| crystal | symmetry | method | enthalpy of formation [eV/atom] |
|---|---|---|---|
| hexagonal GaKGeO₄ | P6₃ | DFT-LDA | -2.13 |